Calculations on MgAgGa4 (F-43m) with r2SCAN yield a V/N of 18.4 Å3/atom.